Simulation summary

Calculations on neutral interstitial O (O_i) in rhombohedral Ca3MnNiO6 (R-3c) (simulation box of 44 atoms) with PBEsol+U (remark: not the ground state) yield a total magnetic moment per cell of 20 Bohr magnetons and a largest atomic spin magnetic moment of 2.828 Bohr magnetons. Calculations on a Sn-on-Tl substitution (Sn_Tl) in monoclinic HCuTlSeO5 (P21/m) (substituted fraction x = 1/4) with rVV10 (remark: not the ground state) yield a total magnetic moment per cell of 3 Bohr magnetons and a largest atomic spin magnetic moment of 0.579 Bohr magnetons. With vdW-DF-C09, we obtain for F substituting for O in MgCoO3 (R-3) (1 in 24) a total magnetic moment per cell of 7 Bohr magnetons and a largest atomic spin magnetic moment of 0.712 Bohr magnetons. With WC, we obtain for a vanadium-on-Pb substitution in cubic calcium hexafluoroplumbate(IV) (CaPbF6) (Fm-3m) (substituted fraction x = 1/4) a total magnetic moment per cell of 0.917 Bohr magnetons and a largest atomic spin magnetic moment of 0.852 Bohr magnetons.